Calculated properties

Q: What does DFT-r2SCAN give for vacancy-ordered double perovskite cesium zirconium bromide (lattice fixed to that of Rb₂ZrBr₆)?
A: The avg. NN distance rNN is 2.892 Å and the average of the 12 shortest interatomic distances from the Cs site is 3.808 Å.

Q: What does DFT-PBEsol give for NiGa [Cmcm, orthorhombic] (lattice fixed to that of NbGa)?
A: The avg. NN distance rNN is 2.544 Å and the average of the 11 shortest interatomic distances from the Ni site is 2.793 Å.

Task: estimate the DFT-r2SCAN result for OsCu₅ [Cmmm, orthorhombic] (lattice fixed to that of OsPt₅).
Answer: avg. NN distance rNN 2.675 Å and average of the 12 shortest interatomic distances from the Cu site 2.787 Å

Task: estimate the DFT-r2SCAN result for NbTi₃N₄ [Pmmm, orthorhombic] (lattice fixed to that of HfTi₃N₄).
Answer: avg. NN distance rNN 2.138 Å and average of the 6 shortest interatomic distances from the Nb site 2.191 Å

Task: estimate the DFT-PBEsol result for In₃Au₃AlAs₇ [R3m, rhombohedral] (lattice fixed to that of In₃Ga₃AlAs₇).
Answer: avg. NN distance rNN 2.514 Å and average of the 4 shortest interatomic distances from the Au site 2.488 Å

Q: What does DFT-r2SCAN give for Ti₃SiGe₄ [Amm2, orthorhombic] (lattice fixed to that of Sn₃SiGe₄)?
A: The avg. NN distance rNN is 2.567 Å and the average of the 4 shortest interatomic distances from the Ti site is 2.622 Å.

Task: estimate the DFT-PBEsol result for FeCo₃Pd₂ [P2/m, monoclinic] (lattice fixed to that of FeCo₃Ni₂).
Answer: avg. NN distance rNN 2.376 Å and average of the 12 shortest interatomic distances from the Pd site 2.478 Å

Task: estimate the DFT-r2SCAN result for Mg₂CdHgS₂Se₂ [Pmm2, orthorhombic] (+3% equibiaxial strain in (010), other strain components zero).
Answer: avg. NN distance rNN 2.572 Å, minimum first-shell coordination distance d_min of Mg 2.529 Å and longest Mg bond length in the first coordination shell 2.612 Å

Q: What does DFT-HSE06 give for Fe₂BiSbO₈ [Immm, orthorhombic] (uniaxial [100] strain of +2.4%, laterally clamped) (remark: doubtful: two programs disagree under PBEsol)?
A: The avg. NN distance rNN is 2.015 Å, the minimum first-shell coordination distance d_min of Fe is 2.032 Å and the longest Fe bond length in the first coordination shell is 2.053 Å.

Q: What does DFT-PBEsol give for chromium monocarbide [Cmcm, orthorhombic] (lattice fixed to that of CrB)?
A: The avg. NN distance rNN is 1.918 Å and the average of the 2 shortest interatomic distances from the C site is 1.984 Å.

Task: estimate the DFT-r2SCAN result for Sr₂Lu₂Cu₂Se₃S₃ [Cm, monoclinic] (uniaxial [010] strain of +3%, laterally clamped).
Answer: avg. NN distance rNN 2.548 Å, minimum first-shell coordination distance d_min of Lu 2.685 Å and longest Lu bond length in the first coordination shell 3.375 Å

Task: estimate the DFT-r2SCAN result for BaCdOSe [P6₃mc, hexagonal] (+1.5% equibiaxial strain in (0001), other strain components zero).
Answer: avg. NN distance rNN 2.396 Å, minimum first-shell coordination distance d_min of Cd 2.132 Å and longest Cd bond length in the first coordination shell 2.132 Å

Q: What does DFT-HSE06 give for ilmenite-type ZnSiO3 [R-3] (-2.25% uniaxial strain along [1-100], other dimensions held)?
A: The avg. NN distance rNN is 1.795 Å, the minimum first-shell coordination distance d_min of Si is 1.749 Å and the longest Si bond length in the first coordination shell is 1.806 Å.

Q: What does DFT-r2SCAN give for AgGaGeSe₄ [I4̄, tetragonal] (lattice fixed to that of AgGaSiSe₄)?
A: The avg. NN distance rNN is 2.416 Å and the average of the 4 shortest interatomic distances from the Ge site is 2.371 Å.

Task: estimate the r²SCAN+rVV10 result for Sn2As2STe4 [P-3m1] (on the lattice of Sn2Sb2STe4).
Answer: avg. NN distance rNN 2.950 Å and average of the 6 shortest interatomic distances from the As site 2.979 Å

Task: estimate the DFT-r2SCAN result for BaPdCdGa [R3m, rhombohedral] (uniaxial [0001] strain of +2%, laterally clamped).
Answer: avg. NN distance rNN 2.891 Å, minimum first-shell coordination distance d_min of Cd 2.827 Å and longest Cd bond length in the first coordination shell 2.835 Å

Q: What does DFT-r2SCAN give for MgAl₂Te₄ [P4̄2m, tetragonal] (lattice fixed to that of MgGa₂Te₄)?
A: The avg. NN distance rNN is 2.667 Å and the average of the 4 shortest interatomic distances from the Al site is 2.649 Å.

Q: What does DFT-r2SCAN give for Ba₂VO₄ [I4/mmm, tetragonal] (+3% equibiaxial strain in (100), other strain components zero)?
A: The avg. NN distance rNN is 2.168 Å, the minimum first-shell coordination distance d_min of V is 1.878 Å and the longest V bond length in the first coordination shell is 2.077 Å.

Task: estimate the DFT-r2SCAN result for fcc copper (uniaxial [001] strain of +2%, laterally clamped).
Answer: avg. NN distance rNN 2.529 Å, minimum first-shell coordination distance d_min of Cu 2.529 Å and longest Cu bond length in the first coordination shell 2.554 Å

Q: What does DFT-r2SCAN give for SrMgAg₂In₂ [P3̄m1, trigonal] (under +1.5% shear between [11̄00] and [0001])?
A: The avg. NN distance rNN is 2.927 Å, the minimum first-shell coordination distance d_min of Ag is 2.761 Å and the longest Ag bond length in the first coordination shell is 3.060 Å.

Task: estimate the DFT-r2SCAN result for α-gallium(III) oxide [R3̄c, rhombohedral] (-3.6% equibiaxial strain in (101̄0), other strain components zero).
Answer: avg. NN distance rNN 1.871 Å, minimum first-shell coordination distance d_min of O 1.866 Å and longest O bond length in the first coordination shell 2.048 Å

Task: estimate the DFT-r2SCAN result for V₂MoRu [Fm3̄m, cubic] (lattice fixed to that of Nb₂MoRu).
Answer: avg. NN distance rNN 2.761 Å and average of the 8 shortest interatomic distances from the V site 2.761 Å

Task: estimate the r²SCAN+rVV10 result for SnSe [P3m1] (on the lattice of SnS).
Answer: avg. NN distance rNN 2.706 Å and average of the 3 shortest interatomic distances from the Se site 2.706 Å

Q: What does r²SCAN+rVV10 give for palladium selenite [P2₁/m, monoclinic] (-2.4% equibiaxial strain in (001), other strain components zero)?
A: The avg. NN distance rNN is 1.780 Å, the minimum first-shell coordination distance d_min of Pd is 2.003 Å and the longest Pd bond length in the first coordination shell is 2.019 Å.